Simulation summary

[r²SCAN+rVV10] H2O2 on partially silylated alpha-cristobalite SiO2(101) with 2.4 OSiMe3 and 2.4 OH per nm², molecular adsorption, coverage 0.61 nm⁻² (remark: one of several forms of this termination; at best metastable, as a reacted form is lower in r2SCAN+rVV10): E_def(surface) = 0.13 eV, deformation energy of the adsorbate = 0.07 eV, E_int between the deformed adsorbate and surface = -1.03 eV, E_c^nl contribution to E_ads = -0.19 eV, ΔZPE_ads = 0.08 eV, highest-frequency harmonic mode of the adsorbate = 3542 1/cm
[r²SCAN+rVV10] PH3 adsorbed on H-terminated Si(110), with one H on each top Si atom, molecular adsorption, coverage 0.80 nm⁻²: E_def(surface) = 0.00 eV, deformation energy of the adsorbate = 0.00 eV, E_int between the deformed adsorbate and surface = -0.14 eV, E_c^nl contribution to E_ads = -0.09 eV, ΔZPE_ads = 0.02 eV, highest-frequency harmonic mode of the adsorbate = 2402 1/cm